First-principles data

According to r²SCAN+rVV10, a single Cu adatom on Re(0001) has a nearest-neighbor Re distance at the lowest-energy site of 2.53 Å, an adsorption height at the most stable site, measured from the clean surface's topmost atom of 1.97 Å, a Bader charge in the most favourable adsorption site of -0.03 e, a Hirshfeld spin moment (absolute value) of the adsorbed atom at its global-minimum adsorption site of 0.00 μ_B and a hcp-site energy referenced to the fcc site of -0.122 eV.